Calculated properties

* Cs2KCu2Cl6 in C2/m: r2SCAN+rVV10 closest Cu–Cl contact distance 2.18 angstrom, closest K–Cl contact distance 3.02 angstrom, closest Cs–Cl contact distance 3.45 angstrom
* La2Pd3PtSb4 in P-4m2: r²SCAN closest Pd–Sb contact distance 2.60 angstrom, closest Pt–Sb contact distance 2.69 angstrom, closest La–Pd contact distance 3.43 angstrom
* La$_{2}$MnPt$_{7}$P$_{3}$ in I-4m2: r²SCAN closest Pt–P contact distance 2.36 angstrom, closest Mn–Pt contact distance 2.81 angstrom, minimum Pt–Pt interatomic distance 2.81 angstrom, closest La–P contact distance 3.10 angstrom
* La$_{3}$MgAl$_{2}$O$_{9}$ in P-3m1: r²SCAN closest Al–O contact distance 1.86 angstrom, closest Mg–O contact distance 1.99 angstrom, closest La–O contact distance 2.70 angstrom
* Y$_{5}$Rh$_{4}$Au in P4/mmm: r²SCAN closest Y–Rh contact distance 2.95 angstrom, closest Y–Au contact distance 3.10 angstrom
* Rb$_{2}$PbZn$_{2}$Se$_{4}$ in C2/m: r2SCAN+rVV10 closest Zn–Se contact distance 2.39 angstrom, closest Pb–Se contact distance 3.04 angstrom, closest Rb–Se contact distance 3.46 angstrom
* HfMn6Sn6 in P6/mmm: r²SCAN closest Mn–Sn contact distance 2.75 angstrom, closest Hf–Sn contact distance 2.99 angstrom
* Er2MgGe2 in P4/mbm: r²SCAN minimum Ge–Ge interatomic distance 2.51 angstrom, closest Mg–Ge contact distance 2.84 angstrom, closest Er–Ge contact distance 2.91 angstrom